Computed values

| Compound | Space group | Method | Remark | ΔEf [eV atom⁻¹] |
|---|---|---|---|---|
| Mg5S4Te | I4/m | GGA-PBEsol | - | -1.30 |
| Hf2WGa3 | No. 166 | GGA-PBEsol | - | -0.36 |
| smirnite (Bi2TeO5) | - | r2SCAN+D3(BJ)-ATM | - | -1.30 |
| TiW2 | No. 139 | LDA | doubtful: it includes the strain energy of another functional's geometry | -0.06 |
| InGa4As2Sb3 | No. 160 | PET-MAD-S 1.6 (machine-learned potential) | - | -0.29 |
| TiTaNbRu3 | No. 99 | HSE | doubtful: it includes the strain energy of another functional's geometry | -0.62 |
| BaPbTa15O32 | No. 146 | r²SCAN | - | -2.91 |
| NbNi4 | Imma | r²SCAN | - | -0.17 |